First-principles data

rhenium at the Σ7 (213̄0)[0001] symmetric tilt grain boundary in hcp ruthenium, solute swapped for a Ru atom 2.3 Å from the plane of the boundary, one per 0.61 nm² of boundary area by r2SCAN (remark: this method missed its lab check) → segregation energy from a substitutional site in bulk Ru (negative if bound) -0.11 eV